| crystal | case | functional | remark | result |
|---|---|---|---|---|
| gaseous PhCF3 | name: trifluoromethylbenzene | ωB97M-V//ωB97X-D3(BJ) | - | energy change on structural relaxation of the cation after vertical ionization -0.18 eV |
| Sr3Hf2O7 in the Ruddlesden-Popper structure | (001) film at 0% biaxial strain, space group Cmc21, the ideal Ruddlesden-Popper cell's axes a ≤ b | DFT (PBEsol) | the same calculation in r2SCAN+rVV10 missed its lab check; r2SCAN+rVV10 missed a lab check of how strain shifts anatase's soft mode | a-axis soft-mode frequency 123 cm⁻¹; wavenumber of the soft transverse optical phonon polarised along b 123 cm⁻¹; frequency of the soft mode polarized along c 147 cm⁻¹; soft-mode fraction of the ionic dielectric constant along a 0.16; soft-mode fraction of the ionic dielectric tensor component ε_ion,bb 0.16; soft-mode fraction of the ionic dielectric constant along c 0.16 |
| amorphous Si3N4 with 4.3 NH2 and 4.3 NH per nm² | reaction NH2* + MeSH → SMe* + NH3 (MeSH = methanethiol), 1.16 nm² cell, gas at 10 Pa | transition-state theory on HSE06-D3(BJ)//r²SCAN+rVV10 | r2SCAN+rVV10 missed its lab check on sticking probabilities; its edge-sharing tetrahedra may be unusually reactive; one patch of a glass that a learned potential made; the slab has a lower form | log10 of the net turnover frequency in s⁻¹ at 150 °C, neglecting competing reactions -6.3; log10 of the net turnover frequency in s⁻¹ at 250 °C, neglecting competing reactions -5.1; log10 of the net turnover frequency in s⁻¹ at 350 °C, neglecting competing reactions -4.2; log10 of the net turnover frequency in s⁻¹ at 450 °C, neglecting competing reactions -3.6 |
| cubic gallium arsenide | Ga vacancy defect complexed with a N atom occupying an As lattice site (VGa–NAs), charge -2, spin 1/2, about C1 symmetry, nucleus: As with 3 Ga at 2.43 to 2.47 Å, 3.52 Å from the atom with the most spin | r²SCAN on HSE06 geometries | the isotropic part lacks core polarization; in a test radical the isotropic part was over 25% off the all-electron value | isotropic part of the ⁷⁵As hyperfine interaction 355 MHz; ⁷⁵As anisotropic HFCC (A∥ − A_iso)/2 71.5 MHz |
| zinc-blende ZnSe | W at an interstitial site (W_i) | hybrid DFT (HSE06) | a lower state may be missing; spin-orbit coupling matters here, and is left out; less sure for a partly filled d or f shell; the host's gap may be too narrow; this method missed its lab check | (3+/2+) thermodynamic transition level above the valence band edge 0.81 eV; (3+/2+) thermodynamic transition level below the conduction band edge 1.61 eV; (2+/+) thermodynamic transition level above the valence band edge 1.55 eV; (2+/+) thermodynamic transition level below the conduction band edge 0.87 eV; (+/0) thermodynamic transition level above the valence band edge 2.28 eV; (+/0) thermodynamic transition level below the conduction band edge 0.14 eV |
| reaction Ru(cyclo[C(CH(CH3)2)CHCHC(CH2)CHCH])(chd)* → Ru(chd)* + cyclo[C(CH(CH3)2)CHCHC(CH2)CHCH]* on Ru(0001) | chd: 1,3-cyclohexadiene | rev-vdW-DF2 | - | transition-state Ru–C bond length for the bond being broken 2.62 Å; magnitude of the imaginary vibrational wavenumber at the saddle point, slab kept rigid 47 cm⁻¹; net Bader charge of the adsorbate at the transition state -0.42 e; zero-point energy correction to the forward activation energy 0.06 eV |
| As on Ga's site with added H near the interface of Al2O3 on As-terminated In0.5Ga0.5As(001) | 8.3 Å inside the In0.5Ga0.5As from interface 1, where its top As-terminated (001) surface meets Al2O3 | HISS | one site in one model; the passivant doesn't stay bonded at the defect; not checked against measurements | defect passivation energy with a reservoir of H2 molecules and a mid-gap Fermi level in In0.5Ga0.5As (negative for an exothermic reaction) 0.08 eV |
| reaction cyclo[C(CHC)CCCHCH]* → cyclo[CCCCHCH]* + CHC* on Al-terminated RuAl(100) | - | RPBE//rev-vdW-DF2 | not checked against measurements | ΔE_rxn (species adsorbed separately) 1.00 eV |